{"compound": "AlSiTe3", "space_group": "P-31m", "system": "temperature: 300", "method": "r²SCAN+rVV10", "lattice thermal conductivity in r2SCAN with dispersion forces at 300 K in the best direction [W/(m K)]": 6.5, "mean lattice thermal conductivity with one isotope of each element at 300 K by the Boltzmann equation in r2SCAN [W/(m K)]": 4.85, "share of the heat-carrying phonons' scattering that is by four-phonon collisions at 300 K by the Boltzmann equation in r2SCAN [%]": 7, "free path beyond which half of the heat is carried at 300 K by the Boltzmann equation in r2SCAN [nm]": 54.6}